Simulation summary

Calculations on Ge1 Mn1 O3 (R-3, No. 148) (in the GeTiO3 lattice) with LDA+U yield a magnetization M of 0.60 μB per atom. With DFT-PBEsol, we obtain for HgZnTe2 (P2) (remark: doubtful: the gap is so narrow that the bands may be crossed or inverted) a computed lowest direct bandgap of 0.081 eV. With DFT-PBE, we obtain for fluorite-type SrF2 ((110) plane strained biaxially by +1%, remaining dimensions unchanged) (remark: without LO-TO splitting) a highest phonon wavenumber at q = 0 (without LO–TO splitting) of 264 1/cm. Experimentally, unstrained SrF2 (fluorite, Fm-3m) has a highest zone-centre phonon of 383 cm⁻¹ (300 K). Calculations on Ge1 O8 Si1 Sn2 (P3m1, No. 156) with HSE06@PBE yield a computed band-gap energy of 3.70 eV. With DFT-PBEsol, we obtain for Ti2Ni2Cu2Al9 (P3m1) (+2.25% shear strain between [0001] and [11-20]) a computed band-gap energy of 0.00 eV. Calculations on Lu1 O3 Y1 (P6_3/mmc, No. 194) with DFT-r2SCAN (remark: doubtful) yield a directional harmonic mean hole mass ⟨1/m_h*⟩⁻¹ of 1.148 mₑ. Calculations on Ba3 O9 Sr1 Ta2 (P-3m1, No. 164) (biaxially strained by -1.5% in the (0001) plane) with DFT (LDA) yield a directional harmonic mean hole mass ⟨1/m_h*⟩⁻¹ of 1.397 mₑ, a strain energy per atom of 3.985 meV/atom and an average in-plane normal stress (+ tensile, − compressive) of -2.891 GPa. With DFT-PBE, we obtain for magnetite (Fe3O4) (Fd-3m) (at 2 GPa) a computed band-gap energy of 0.00 eV. Calculations on Cd1 O2 Sn1 (P4/nmm, No. 129) with rev-vdW-DF2 yield a ΔE_f of -1.06 eV/atom. With DFT-PBE, we obtain for Al1 Ge1 La1 (I4_1md, No. 109) (+1.5% strain along [110], no Poisson relaxation) an average DOS within approximately ±0.2 eV of the Fermi level of 0.258 states/eV per atom, a strain energy per atom of 2.227 meV/atom and a uniaxial normal stress (compression negative) of 1.940 GPa. Calculations on kesterite-type Cu2ZnSnS4 (applied [001]–[110] shear of +3%) with DFT-PBEsol (remark: doubtful: the gap is so narrow that the bands may be crossed or inverted) yield a computed band-gap energy of 0.10 eV. Calculations on Bi2 K3 O9 Sb1 (P4/mmm, No. 123) with PET-OMat-S (machine-learned potential) yield a bulk modulus K of 83 GPa. Calculations on PbS2O5 (P21/c) with PET-OMat-S (machine-learned potential) yield an atomic volume of 17.4 Å^3/atom. Calculations on Hf1 O8 Ti3 (Cm, No. 8) (applied [001]–[010] shear of +2.4%) with PET-OMat-S (machine-learned potential) yield a strain energy per atom of 1.165 meV/atom and a σ_shear of 1.199 GPa. With DFT-HSE06, we obtain for Ge7 Sn5 (C2, No. 5) a computed lowest direct bandgap of 0.594 eV. With HSE03, we obtain for B1 PbTe (+1.5% [001] uniaxial strain) a computed lowest direct bandgap of 1.103 eV. In experiments on unstrained PbTe (rocksalt, Fm-3m), the smallest direct gap is 0.32 eV (300 K, direct). Calculations on Si5CGe4 (Imm2) with DFT-PBEsol yield a ΔE_f of 0.13 eV/atom. With DFT-PBEsol, we obtain for PdFe2Co (P3m1) a magnetization M of 1.82 μB per atom. Calculations on perovskite NaZnF3 (biaxially strained by -1.5% in the (001) plane) with CHGNet 0.3.0 (machine-learned potential) yield a strain energy per atom of 1.882 meV/atom and an average in-plane normal stress (+ tensile, − compressive) of -1.720 GPa. Calculations on Mg1 O6 Sn2 Zn1 (R3, No. 146) with DFT-PBE yield a conduction-band effective mass of 0.25 mₑ. With PBE+D3(BJ), we obtain for B1 Ga1 N1 P1 (P-6m2, No. 187) an atomic volume of 14.8 Å^3/atom. With DFT-PBEsol, we obtain for Au5 Ca1 (F-43m, No. 216) an atomic volume of 19.2 Å^3/atom. With DFT-PBEsol, we obtain for Mo1 N2 Ti1 (Pmm2, No. 25) a wavenumber of the lowest-lying optical phonon at the Brillouin zone centre (negative if imaginary) of 259.6 1/cm. With PBEsol+D3(BJ), we obtain for Cd2 Mg1 Te3 (Imm2, No. 44) a conduction-band effective mass of 0.10 mₑ.